{"formula": "orthorhombic AlCoNb", "sg": "Pnma", "xc": "r²SCAN", "formation energy from the elements [eV per atom]": -0.37}
{"formula": "Mo15N16", "sg": "Cm", "case": "(22-1) surface", "xc": "r²SCAN", "surface energy γ [J/m2]": 2.38}
{"formula": "monoclinic V₇Li₂Si₄S₁₆", "sg": "Pm", "xc": "HSE06", "calculated min. direct gap [eV]": 2.74}
{"formula": "rhombohedral GeTaF₉", "sg": "R3̄", "xc": "r2SCAN+D4", "volumetric mass density [g/cm3]": 4.92, "E_compound − E_competing phases [meV atom⁻¹]": 44}